First-principles data

SevenNet-0 (machine-learned potential) gives Sc2HfSe4 (space group Cmmm) a lowest Γ-point phonon frequency excluding acoustic modes (imaginary reported as negative) of 44.04 cm⁻¹.
DFT (PBEsol) predicts that CuHfPd3Zn (space group R3m, #160) (using the HfMn3CuZn cell parameters) has a lowest Γ-point phonon frequency excluding acoustic modes (imaginary reported as negative) of -132.7 cm⁻¹.
DFT-LDA gives Zr2Se (space group P-3m1) (on the lattice of Zr2S) a lowest Γ-point phonon frequency excluding acoustic modes (imaginary reported as negative) of 152.4 cm⁻¹.
r²SCAN+rVV10 gives GeS2Se2Ti (space group P3m1, #156) a lowest Γ-point phonon frequency excluding acoustic modes (imaginary reported as negative) of 16.32 cm⁻¹.
r2SCAN meta-GGA predicts that AlTa8 (space group I4/mmm, #139) (biaxially strained by +1% in the (001) plane, cell otherwise fixed) has a lowest Γ-point phonon frequency excluding acoustic modes (imaginary reported as negative) of 63.01 cm⁻¹.
DFT (PBEsol) gives HNaSZn (space group R-3m, #166) (using the NaZnSeH cell parameters) a lowest Γ-point phonon frequency excluding acoustic modes (imaginary reported as negative) of 51.16 cm⁻¹, a mean electronic dielectric constant ε_∞ of 4.589, an isotropically averaged refractive index n(λ → ∞) of 2.142 and a Δn (n_e − n_o) of -0.228.
DFT (PBEsol) predicts that corundum-type V2O3 (space group R-3c) (remark: doubtful) has a lowest Γ-point phonon frequency excluding acoustic modes (imaginary reported as negative) of 228.4 cm⁻¹.
DFT (PBEsol) predicts that FeNi (space group Cmmm, #65) has a lowest Γ-point phonon frequency excluding acoustic modes (imaginary reported as negative) of 171.6 cm⁻¹.
DFT (PBEsol) predicts that AuBrI5Na2Y (space group P1, #1) has a lowest Γ-point phonon frequency excluding acoustic modes (imaginary reported as negative) of 25.04 cm⁻¹, a mean electronic dielectric constant ε_∞ of 4.303 and an isotropically averaged refractive index n(λ → ∞) of 2.075.
PET-OMAD-S (machine-learned potential) predicts that C3Hf3Ta2V (space group P3m1, #156) has a lowest Γ-point phonon frequency excluding acoustic modes (imaginary reported as negative) of 44.39 cm⁻¹.
DFT (PBEsol) predicts that WCu5 (space group R32) has a lowest Γ-point phonon frequency excluding acoustic modes (imaginary reported as negative) of 84.20 cm⁻¹.
r2SCAN meta-GGA gives ordered CdS0.25Se0.5Te0.25 (space group R3m, #160) a lowest Γ-point phonon frequency excluding acoustic modes (imaginary reported as negative) of 24.35 cm⁻¹.